DFT results

Compound; Space group; Method; Remark; Energy of mixing from Nb2Ru and Nb2Ni in the I4/mmm structure [meV/atom]
Nb8NiRu3; C2/m; r²SCAN+rVV10; doubtful: the cell and its end members may not have kept one structure; 58.11